formula & space group & case & theory & remark & result \\
\hline
A15 Nb$_3$In & - & iron substitutional on niobium, 1 of 24 replaced & r²SCAN & doubtful & net spin magnetisation per cell 2.984 μB \\
Zr7TiN8 & P4/mmm & neutral H interstitial, 32-atom cell, from the pure elements & r²SCAN & - & E$_f$ 1.42 eV \\
Ni2AuIn4 & R-3m & (10-11) surface, 10.7 Å film & HSE & - & density of electronic states g(E) within roughly 0.2 eV on either side of the Fermi level 0.347 states/eV per atom \\
SnGe$_4$SSe$_4$ & Cm, monoclinic & neutral selenium monovacancy (site 4 of 4), 30-atom supercell, referenced to the pure elements & r²SCAN & doubtful: it relaxed to a cell whose proportions differ from the given one's by over 8% & E$_f$ 1.92 eV \\